Simulation summary

According to ωB97M-V//ωB97X-D3(BJ), the gas-phase dissociative ionization e⁻ + AsH2(NMe2) → AsH(NMe2)⁺ + H + 2 e⁻ (remark: not checked against measurements) has a thermochemical onset at 0 K of 9.61 eV. At the ωB97M-V//ωB97X-D3(BJ) level, the gas-phase dissociative ionization e⁻ + AlCpCl2 → AlCpCl + Cl⁺ + 2 e⁻ (remark: not checked against measurements) shows a thermochemical onset at 0 K of 17.90 eV. At the B2GP-PLYP-D3(BJ)//ωB97X-D3(BJ) level, the formation of the GeBr⁺/H⁻ ion pair in electron collisions with free GeHBr molecules (remark: not checked against measurements) shows a thermochemical onset at 0 K of 9.43 eV. At the r²SCAN-D4//ωB97X-D3(BJ) level, the gas-phase dissociative electron attachment e⁻ + Ti(NMe2)2 → Ti(NMe2) + NMe2⁻ (remark: not checked against measurements; a ground state's spin is unsure) shows a thermochemical onset at 0 K of 3.08 eV. At the B2GP-PLYP-D3(BJ)//ωB97X-D3(BJ) level, the gas-phase dissociative ionization e⁻ + AlH2(OiPr) → AlH2 + OiPr⁺ (rearranged) + 2 e⁻ (remark: not checked against measurements) shows a thermochemical onset at 0 K of 10.64 eV. According to B2GP-PLYP-D3(BJ)//ωB97X-D3(BJ), the gas-phase electron-impact ion-pair formation P2H4 + e⁻ → PH2⁺ + PH2⁻ + e⁻ (parent molecule: diphosphane) (remark: not checked against measurements) has a thermochemical onset at 0 K of 11.03 eV. At the PBE0-D3(BJ)//ωB97X-D3(BJ) level, electron-induced dipolar dissociation (DD) of an isolated Sr(O2CH) molecule into Sr⁺ and [O2CH]⁻ (remark: not checked against measurements) shows a thermochemical onset at 0 K of 6.96 eV. According to PBE0-D3(BJ)//ωB97X-D3(BJ), the formation of the SCl2⁺/Cl⁻ ion pair in electron collisions with free SCl3 molecules (remark: not checked against measurements) has a thermochemical onset at 0 K of 6.74 eV. According to CCSD(T)//ωB97X-D3(BJ), the gas-phase dissociative ionization e⁻ + In(NMe2) → In⁺ + NMe2 + 2 e⁻ (remark: not checked against measurements) has a thermochemical onset at 0 K of 8.28 eV. According to B2GP-PLYP-D3(BJ)//ωB97X-D3(BJ), the gas-phase dissociative ionization e⁻ + CrCp → Cr⁺ + Cp + 2 e⁻ (remark: not checked against measurements) has a thermochemical onset at 0 K of 9.28 eV. At the CCSD(T)//ωB97X-D3(BJ) level, the gas-phase dissociative ionization e⁻ + SnCl2(NCMe) → SnCl2⁺ + MeCN + 2 e⁻ (NCMe: acetonitrile) (remark: not checked against measurements) shows a thermochemical onset at 0 K of 10.59 eV. According to ωB97M-V//ωB97X-D3(BJ), the gas-phase dissociative electron attachment e⁻ + TaCl3(OtBu) → TaCl3 + OtBu⁻ (remark: not checked against measurements; a ground state's spin is unsure; spin-contaminated) has a thermochemical onset at 0 K of 2.84 eV. At the PBE0-D3(BJ)//ωB97X-D3(BJ) level, the gas-phase dissociative ionization e⁻ + Sb(vinyl)Cl2 → Sb(vinyl)Cl + Cl⁺ + 2 e⁻ (remark: not checked against measurements) shows a thermochemical onset at 0 K of 16.30 eV. At the CCSD(T)//ωB97X-D3(BJ) level, dissociative electron attachment to gas-phase GeBr3 yielding GeBr2⁻ + Br (remark: not checked against measurements) shows a thermochemical onset at 0 K of -0.22 eV. At the ωB97M-V//ωB97X-D3(BJ) level, the gas-phase dissociative ionization e⁻ + GeMe3Cl → GeMe3⁺ + Cl + 2 e⁻ (remark: not checked against measurements) shows a thermochemical onset at 0 K of 10.74 eV. At the ωB97M-V//ωB97X-D3(BJ) level, the gas-phase dissociative electron attachment e⁻ + SiH2(NMe2)2 → SiH2(NMe2)⁻ + NMe2 (remark: not checked against measurements) shows a thermochemical onset at 0 K of 2.82 eV. At the ωB97M-V//ωB97X-D3(BJ) level, electron-impact dissociative attachment of ZnCl2(PH3) gas forming ZnCl(PH3) and Cl⁻ (remark: not checked against measurements) shows a thermochemical onset at 0 K of 0.96 eV. At the PBE0-D3(BJ)//ωB97X-D3(BJ) level, the gas-phase ion-pair formation e⁻ + InH(NMe2)2 → InH(NMe2)⁺ + NMe2⁻ + e⁻ (remark: not checked against measurements) shows a thermochemical onset at 0 K of 8.41 eV. According to PBE0-D3(BJ)//ωB97X-D3(BJ), the gas-phase dissociative electron attachment e⁻ + Ru(NMe2)3 → Ru(NMe2)2 + NMe2⁻ (remark: not checked against measurements) has a thermochemical onset at 0 K of 2.59 eV. At the B2GP-PLYP-D3(BJ)//ωB97X-D3(BJ) level, the gas-phase ion-pair formation e⁻ + TiF2(OH)2 → TiF2(OH)⁺ + OH⁻ + e⁻ (remark: not checked against measurements) shows a thermochemical onset at 0 K of 11.40 eV. According to CCSD(T)//ωB97X-D3(BJ), the formation of the GaCl⁺/O⁻ ion pair in electron collisions with free GaOCl molecules (remark: not checked against measurements) has a thermochemical onset at 0 K of 11.70 eV. According to ωB97M-V//ωB97X-D3(BJ), the gas-phase dipolar dissociation e⁻ + YCl3(AsH3) → YCl3⁻ + AsH3⁺ + e⁻ (remark: not checked against measurements) has a thermochemical onset at 0 K of 8.97 eV. According to r²SCAN-D4//ωB97X-D3(BJ), the gas-phase dissociative electron attachment e⁻ + AsFBr → AsF + Br⁻ (remark: not checked against measurements) has a thermochemical onset at 0 K of -0.45 eV. At the r²SCAN-D4//ωB97X-D3(BJ) level, the gas-phase dissociative ionization e⁻ + SiEt(NMe2)2 → Si(NMe2)2⁺ + C2H5 + 2 e⁻ (remark: not checked against measurements) shows a thermochemical onset at 0 K of 8.84 eV. At the ωB97M-V//ωB97X-D3(BJ) level, the gas-phase dissociative electron attachment e⁻ + SeMe(CF3) → SeMe + CF3⁻ (remark: not checked against measurements) shows a thermochemical onset at 0 K of 0.95 eV. According to r²SCAN-D4//ωB97X-D3(BJ), the gas-phase ion-pair formation e⁻ + thiophene → C4H3S⁺ (SMILES [c]1ccsc1) + H⁻ + e⁻ (remark: not checked against measurements; a ground state's spin is unsure) has a thermochemical onset at 0 K of 12.83 eV. According to CCSD(T)//ωB97X-D3(BJ), dissociative electron ionisation of an isolated NbO2Br molecule into NbO2⁺, atomic bromine and 2 outgoing electrons (remark: not checked against measurements; some of this molecule's thresholds have a large triples correction) has a thermochemical onset at 0 K of 11.83 eV. At the B2GP-PLYP-D3(BJ)//ωB97X-D3(BJ) level, the gas-phase dissociative electron attachment e⁻ + SiF3(hfac) → SiF2(hfac)⁻ + F (hfac: hexafluoroacetylacetonato) (remark: not checked against measurements) shows a thermochemical onset at 0 K of 2.24 eV. According to B2GP-PLYP-D3(BJ)//ωB97X-D3(BJ), dissociative ionization of gaseous RuBr(CO)3 to RuBr(CO)2⁺ + CO + 2e⁻ by electron impact (remark: not checked against measurements) has a thermochemical onset at 0 K of 10.01 eV. According to CCSD(T)//ωB97X-D3(BJ), the gas-phase dissociative electron attachment e⁻ + GeH3(NMe2) → GeH3 + NMe2⁻ (remark: not checked against measurements) has a thermochemical onset at 0 K of 2.58 eV. At the CCSD(T)//ωB97X-D3(BJ) level, the gas-phase dissociative ionization e⁻ + SiH3(OEt) → SiH2(OEt) + H⁺ + 2 e⁻ (remark: not checked against measurements) shows a thermochemical onset at 0 K of 17.54 eV. At the r²SCAN-D4//ωB97X-D3(BJ) level, the gas-phase dissociative electron attachment e⁻ + Si(tBu)F3 → Si(tBu)F2 + F⁻ (remark: not checked against measurements) shows a thermochemical onset at 0 K of 3.56 eV.